Mg5NiRh4 in P4/mmm was studied in r2SCAN, where its electric field gradient (EFG) Vzz at nickel nuclei equals -2.26 ×10²¹ V/m², its asymmetry parameter of the electric field gradient at Ni equals 0.00, its absolute value of the nuclear quadrupole coupling constant of nickel equals 8.84 MHz and its highest zero-field quadrupole resonance frequency of the Ni nuclei equals 4.42 MHz. Ra3CoNb2O9 in P-3m1 was studied in r2SCAN+U, where its electric field gradient (EFG) Vzz at cobalt nuclei equals 9.10 ×10²¹ V/m², its asymmetry parameter of the electric field gradient at Co equals 0.09, its absolute value of the nuclear quadrupole coupling constant of cobalt equals 92.4 MHz, its highest zero-field quadrupole resonance frequency of the Co nuclei equals 19.8 MHz, its electric field gradient (EFG) Vzz at niobium nuclei equals 0.91 ×10²¹ V/m² and its asymmetry parameter of the electric field gradient at Nb equals 0.21. AgPO3 in Pnma was studied in r2SCAN, where its electric field gradient (EFG) Vzz at silver nuclei equals -16.3 ×10²¹ V/m², its asymmetry parameter of the electric field gradient at Ag equals 0.39, its electric field gradient (EFG) Vzz at phosphorus nuclei equals -8.39 ×10²¹ V/m² and its asymmetry parameter of the electric field gradient at P equals 0.49. IrGe4 in Ccce, orthorhombic was studied in r2SCAN, where its electric field gradient (EFG) Vzz at germanium nuclei equals -5.32 ×10²¹ V/m², its asymmetry parameter of the electric field gradient at Ge equals 0.72, its absolute value of the nuclear quadrupole coupling constant of germanium equals 25.2 MHz and its highest zero-field quadrupole resonance frequency of the Ge nuclei equals 4.02 MHz. Within r2SCAN+U, Ca2FeAl2Si4BO16 in P-1 is found to have an electric field gradient (EFG) Vzz at iron nuclei of 3.38 ×10²¹ V/m², an asymmetry parameter of the electric field gradient at Fe of 0.58, an electric field gradient (EFG) Vzz at boron nuclei of -0.93 ×10²¹ V/m², an asymmetry parameter of the electric field gradient at B of 0.63, an absolute value of the nuclear quadrupole coupling constant of boron of 0.912 MHz and a highest zero-field quadrupole resonance frequency of the B nuclei of 0.485 MHz. NaRuP2O8 in R-3, rhombohedral was studied in r2SCAN, where its electric field gradient (EFG) Vzz at sodium nuclei equals 0.96 ×10²¹ V/m², its asymmetry parameter of the electric field gradient at Na equals 0.04, its absolute value of the nuclear quadrupole coupling constant of sodium equals 2.41 MHz, its highest zero-field quadrupole resonance frequency of the Na nuclei equals 1.20 MHz, its electric field gradient (EFG) Vzz at ruthenium nuclei equals -1.97 ×10²¹ V/m² and its asymmetry parameter of the electric field gradient at Ru equals 0.38. Within r2SCAN, Mg3TiPt2 in Fd-3m is found to have an electric field gradient (EFG) Vzz at magnesium nuclei of -2.18 ×10²¹ V/m², an asymmetry parameter of the electric field gradient at Mg of 0.49, an absolute value of the nuclear quadrupole coupling constant of magnesium of 10.5 MHz, a highest zero-field quadrupole resonance frequency of the Mg nuclei of 3.02 MHz, an electric field gradient (EFG) Vzz at titanium nuclei of -4.73 ×10²¹ V/m² and an asymmetry parameter of the electric field gradient at Ti of 0.00. Sn6Mg6Sr in Immm, orthorhombic was studied in r2SCAN, where its electric field gradient (EFG) Vzz at strontium nuclei equals -1.94 ×10²¹ V/m², its asymmetry parameter of the electric field gradient at Sr equals 0.03, its absolute value of the nuclear quadrupole coupling constant of strontium equals 14.3 MHz and its highest zero-field quadrupole resonance frequency of the Sr nuclei equals 2.39 MHz. FePdIrO6 in P-31c was studied in r2SCAN+U, where its electric field gradient (EFG) Vzz at iron nuclei equals 0.49 ×10²¹ V/m², its asymmetry parameter of the electric field gradient at Fe equals 0.00, its electric field gradient (EFG) Vzz at oxygen nuclei equals 10.0 ×10²¹ V/m², its asymmetry parameter of the electric field gradient at O equals 0.94, its absolute value of the nuclear quadrupole coupling constant of oxygen equals 6.22 MHz and its highest zero-field quadrupole resonance frequency of the O nuclei equals 1.66 MHz. CaRh6In5 in Cmmm was studied in r2SCAN, where its electric field gradient (EFG) Vzz at calcium nuclei equals -0.15 ×10²¹ V/m², its asymmetry parameter of the electric field gradient at Ca equals 0.38, its absolute value of the nuclear quadrupole coupling constant of calcium equals 0.151 MHz and its highest zero-field quadrupole resonance frequency of the Ca nuclei equals 0.032 MHz. Within r2SCAN, CaRh3GaSn in P-6m2 is found to have an electric field gradient (EFG) Vzz at calcium nuclei of 0.87 ×10²¹ V/m², an asymmetry parameter of the electric field gradient at Ca of 0.00, an absolute value of the nuclear quadrupole coupling constant of calcium of 0.856 MHz, a highest zero-field quadrupole resonance frequency of the Ca nuclei of 0.183 MHz, an electric field gradient (EFG) Vzz at rhodium nuclei of 6.87 ×10²¹ V/m² and an asymmetry parameter of the electric field gradient at Rh of 0.37. Al9Ni3Ba2 in C2/c, monoclinic was studied in r2SCAN, where its electric field gradient (EFG) Vzz at barium nuclei equals 3.32 ×10²¹ V/m², its asymmetry parameter of the electric field gradient at Ba equals 0.19, its absolute value of the nuclear quadrupole coupling constant of barium equals 18.9 MHz and its highest zero-field quadrupole resonance frequency of the Ba nuclei equals 9.53 MHz.